First-principles data

F-43m CdTe(110) on C2/m HgCdO2(100) by r2SCAN+rVV10 with HSE06 band edges -> valence offset (film less substrate) 1.32 eV, conduction offset (film less substrate) 0.760 eV
SiO2(100) [I-42d] deposited on 1:2 ordered perovskite Ba3MgNb2O9(11-20) by r2SCAN+rVV10 with HSE06 band edges -> valence offset (film less substrate) -1.44 eV, conduction offset (film less substrate) 2.13 eV
cubic ScNiSb(100) deposited on brownmillerite Ba2In2O5(100) by r2SCAN+rVV10 -> shortest distance across 1.85 Å
Hf4C3O (space group Cmmm, orthorhombic) by DFT (r2SCAN) -> density 12.94 g/cm³, energy above competing phases 25 meV/atom, cohesive energy 7.98 eV/atom, states at Fermi level 0.20 per eV per atom
Mo0.75W0.25S2 on In2Se3-tet by r2SCAN+rVV10 with HSE06 band edges -> electron barrier from the lower sheet into the upper -0.106 eV
cubic GaP(111)B deposited on rhombohedral BiI3(0001) by r2SCAN+rVV10 with HSE06 band edges -> valence offset (film less substrate) 2.20 eV, conduction offset (film less substrate) 2.41 eV
cubic GaAs(110) contacted by rock-salt GdSb(100) by r2SCAN+rVV10 with HSE06 band edges (remark: this method failed a lab check: a barrier's change between two metals on one substrate; 4f levels left out) -> electron barrier 0.821 eV, hole barrier 0.484 eV
R-3m KNdTe2(10-14) on Pbcn AlTaO4(010) by r2SCAN+rVV10 with HSE06 band edges (remark: 4f levels left out) -> valence offset (film less substrate) 2.98 eV, conduction offset (film less substrate) -0.415 eV
P-3m1 La2O2Se(0001) on Fm-3m MgO(100) by r2SCAN+rVV10 -> work of separation 0.651 J/m², shortest distance across 2.17 Å, interface dipole -0.0463 eV
hexagonal K3Sb(0001) contacted by hexagonal C(0001) by r2SCAN+rVV10 with HSE06 band edges (remark: this method failed a lab check: a barrier's change between two metals on one substrate) -> electron barrier 0.648 eV, hole barrier 0.221 eV
P4/mmm Ba2Nb5O9(001) on Cmc21 Si2N2O(010) by r2SCAN+rVV10 (remark: this method failed a lab check: work of separation) -> work of separation 1.46 J/m²
rhombohedral RbLuSe2(10-14) deposited on tetragonal BaTiO3(210) by r2SCAN+rVV10 with HSE06 band edges -> valence offset (film less substrate) 2.06 eV, conduction offset (film less substrate) 1.43 eV